Calculated properties

At the PBE+D3(BJ) level, a nanosheet of BiSbSTe2 (parallel-stacked bilayer, Te on top of Sb) shows a calculated E_g (direct) of 0.667 eV.